First-principles data

## strontium scandium phosphide (Sr$_{3}$ScP$_{3}$) [P2$_{1}$/c], scandium vacancy ($\mathrm{V_{Sc}}$)
hybrid DFT (HSE06) results
trap level E$_{t}$ − E$_{v}$ (3+/+): 0.99 eV
trap depth E$_{c}$ − E$_{t}$ (3+/+): 1.35 eV
trap level E$_{t}$ − E$_{v}$ (+/3-): 1.39 eV
trap depth E$_{c}$ − E$_{t}$ (+/3-): 0.95 eV

## Ag$_{2}$SnTeS$_{2}$ [Imm2], antisite tin on the silver sublattice ($\mathrm{Sn_{Ag}}$)
hybrid DFT (HSE06) results
remark: further charges may be stable
trap level E$_{t}$ − E$_{v}$ (+/0): 0.92 eV
trap depth E$_{c}$ − E$_{t}$ (+/0): 0.01 eV

## YSbS3 [P21/m], Sb vacancy
r²SCAN+rVV10 with HSE06 band edges results
trap level E$_{t}$ − E$_{v}$ (+/3-): 0.53 eV
trap depth E$_{c}$ − E$_{t}$ (+/3-): 0.85 eV

## BaWTeO$_{5}$F$_{2}$ [P2$_{1}$/c], antisite oxygen on the fluorine sublattice ($\mathrm{O_{F}}$), site 4e at 0.42 0.03 0.6
DD-RSH-CAM results
trap level E$_{t}$ − E$_{v}$ (+/0): 2.14 eV
trap depth E$_{c}$ − E$_{t}$ (+/0): 3.76 eV
trap level E$_{t}$ − E$_{v}$ (0/-): 2.33 eV
trap depth E$_{c}$ − E$_{t}$ (0/-): 3.57 eV

## Al$_{5}$As$_{3}$S$_{3}$ [Pmm2], interstitial sulfur ($\mathrm{S_{i}}$)
r²SCAN with HSE06 band edges results
remark: further charges may be stable
trap level E$_{t}$ − E$_{v}$ (0/2-): 1.88 eV
trap depth E$_{c}$ − E$_{t}$ (0/2-): 0.42 eV

## indium gallium zinc oxide (InGaZnO$_{4}$) [P2/m], complex of nitrogen on the oxygen site and antisite zinc on the gallium sublattice ($\mathrm{N_{O}}$–$\mathrm{Zn_{Ga}}$), an ordered alloy
PBE0 results
remark: the host may rearrange around N_O–Zn_Ga(+4); N_O–Zn_Ga(+4) may not be converged; N_O–Zn_Ga(+3) may not be converged
trap level E$_{t}$ − E$_{v}$ (4+/3+): 0.96 eV

## Ga$_{2}$TeS$_{4}$ [I4/m], chlorine on the sulfur site ($\mathrm{Cl_{S}}$)
hybrid DFT (HSE06) results
trap level E$_{t}$ − E$_{v}$ (+/-): 1.56 eV
trap depth E$_{c}$ − E$_{t}$ (+/-): 1.02 eV

## beta-GaAlO$_{3}$, interstitial gallium ($\mathrm{Ga_{i}}$)
r²SCAN with HSE06 band edges results
remark: further charges may be stable
trap level E$_{t}$ − E$_{v}$ (3+/+): 3.34 eV
trap depth E$_{c}$ − E$_{t}$ (3+/+): 1.79 eV

## Be2SeS [I-42d], F on Se's site
hybrid DFT (HSE06) results
trap level E$_{t}$ − E$_{v}$ (+/0): 3.10 eV
trap depth E$_{c}$ − E$_{t}$ (+/0): 0.59 eV
trap level E$_{t}$ − E$_{v}$ (0/-): 3.19 eV
trap depth E$_{c}$ − E$_{t}$ (0/-): 0.51 eV

## defect chalcopyrite ZnAl$_{2}$Se$_{4}$, antisite aluminum on the zinc sublattice ($\mathrm{Al_{Zn}}$)
hybrid DFT (HSE06) results
trap level E$_{t}$ − E$_{v}$ (+/-): 3.13 eV
trap depth E$_{c}$ − E$_{t}$ (+/-): 0.17 eV

## barium hafnium nitride (BaHfN$_{2}$) [P4/nmm], lanthanum on the barium site ($\mathrm{La_{Ba}}$)
r²SCAN with HSE06 band edges results
trap level E$_{t}$ − E$_{v}$ (+/0): 2.28 eV
trap depth E$_{c}$ − E$_{t}$ (+/0): 0.01 eV

## CuTiPSe$_{5}$ [P$\bar{1}$], titanium vacancy ($\mathrm{V_{Ti}}$), site 2i at 0.23 0.5 0.5
hybrid DFT (HSE06) results
remark: further charges may be stable
trap level E$_{t}$ − E$_{v}$ (2+/+): 0.08 eV
trap depth E$_{c}$ − E$_{t}$ (2+/+): 0.86 eV
trap level E$_{t}$ − E$_{v}$ (+/0): 0.28 eV
trap depth E$_{c}$ − E$_{t}$ (+/0): 0.66 eV
trap level E$_{t}$ − E$_{v}$ (0/2-): 0.67 eV
trap depth E$_{c}$ − E$_{t}$ (0/2-): 0.26 eV

## chalcopyrite AgInSe$_{2}$, silver vacancy ($\mathrm{V_{Ag}}$)
r²SCAN+rVV10 with HSE06 band edges results
trap level E$_{t}$ − E$_{v}$ (0/-): 0.05 eV
trap depth E$_{c}$ − E$_{t}$ (0/-): 0.88 eV

## Bi$_{12}$SiO$_{20}$ [I23], phosphorus on the silicon site ($\mathrm{P_{Si}}$)
DD-RSH-CAM results
trap level E$_{t}$ − E$_{v}$ (+/0): 4.27 eV
trap depth E$_{c}$ − E$_{t}$ (+/0): 0.00 eV

## lithium tantalum niobium oxide (Li$_{4}$Ta$_{3}$NbO$_{12}$) [R3], titanium on the niobium site ($\mathrm{Ti_{Nb}}$)
r²SCAN with HSE06 band edges results
trap level E$_{t}$ − E$_{v}$ (3+/2+): 1.09 eV
trap depth E$_{c}$ − E$_{t}$ (3+/2+): 4.09 eV

## Ba3MgNb2O9 [P-3m1], O vacancy, site 6i at 0.17 0.83 0.67
hybrid DFT (HSE06) results
remark: further charges may be stable
trap level E$_{t}$ − E$_{v}$ (2+/+): 3.55 eV
trap depth E$_{c}$ − E$_{t}$ (2+/+): 0.73 eV
trap level E$_{t}$ − E$_{v}$ (+/0): 3.96 eV
trap depth E$_{c}$ − E$_{t}$ (+/0): 0.32 eV

## cadmium zinc sulfide (Cd$_{3}$ZnS$_{4}$) [P$\bar{4}$3m], zinc vacancy ($\mathrm{V_{Zn}}$)
hybrid DFT (HSE06) results
remark: further charges may be stable
trap level E$_{t}$ − E$_{v}$ (4+/2+): 0.19 eV
trap depth E$_{c}$ − E$_{t}$ (4+/2+): 2.15 eV
trap level E$_{t}$ − E$_{v}$ (2+/0): 0.86 eV
trap depth E$_{c}$ − E$_{t}$ (2+/0): 1.47 eV
trap level E$_{t}$ − E$_{v}$ (0/2-): 1.03 eV
trap depth E$_{c}$ − E$_{t}$ (0/2-): 1.30 eV

## monoclinic HfO$_{2}$, complex of tungsten on the hafnium site and the hafnium vacancy ($\mathrm{W_{Hf}}$–$\mathrm{V_{Hf}}$)
DFT (r2SCAN) results
remark: W_Hf–v_Hf(+2) can rearrange into a lower defect; the host may rearrange around W_Hf–v_Hf(+2); a lower state of W_Hf–v_Hf(+2) may be missing; the host may rearrange around W_Hf–v_Hf(+1); W_Hf–v_Hf can rearrange into a lower defect
trap level E$_{t}$ − E$_{v}$ (2+/+): 0.17 eV

## zinc bromide (ZnBr$_{2}$) [I4$_{1}$/acd], hydrogen interstitial ($\mathrm{H_{i}}$)
r²SCAN+rVV10 with HSE06 band edges results
trap level E$_{t}$ − E$_{v}$ (+/-): 2.55 eV
trap depth E$_{c}$ − E$_{t}$ (+/-): 1.97 eV

## ZnBeSi$_{2}$N$_{4}$ [I$\bar{4}$], aluminum on the silicon site ($\mathrm{Al_{Si}}$), site 2d at 0 0.5 0.75
r²SCAN with HSE06 band edges results
remark: further charges may be stable
trap level E$_{t}$ − E$_{v}$ (0/-): 0.89 eV
trap depth E$_{c}$ − E$_{t}$ (0/-): 3.89 eV

## BN [F-43m], C on B's site
hybrid DFT (HSE06) results
trap level E$_{t}$ − E$_{v}$ (+/-): 5.15 eV
trap depth E$_{c}$ − E$_{t}$ (+/-): 0.65 eV

## alpha-Sr3(PO4)2 [R-3m], C on O's site, site 6c at 0 0 0.33
DD-RSH-CAM results
remark: further charges may be stable
trap level E$_{t}$ − E$_{v}$ (-/2-): 6.36 eV
trap depth E$_{c}$ − E$_{t}$ (-/2-): 3.21 eV

## Bi$_{2}$Si$_{2}$O$_{7}$ [C2/m], lead on the bismuth site ($\mathrm{Pb_{Bi}}$)
DD-RSH-CAM results
trap level E$_{t}$ − E$_{v}$ (+/-): 1.50 eV
trap depth E$_{c}$ − E$_{t}$ (+/-): 3.01 eV

## BaMg$_{3}$(CO$_{3}$)$_{4}$ [R32], chlorine on the oxygen site ($\mathrm{Cl_{O}}$), site 9e at 0.87 0 0.5
r²SCAN with HSE06 band edges results
trap level E$_{t}$ − E$_{v}$ (+/0): 3.94 eV
trap depth E$_{c}$ − E$_{t}$ (+/0): 2.87 eV
trap level E$_{t}$ − E$_{v}$ (0/-): 4.28 eV
trap depth E$_{c}$ − E$_{t}$ (0/-): 2.53 eV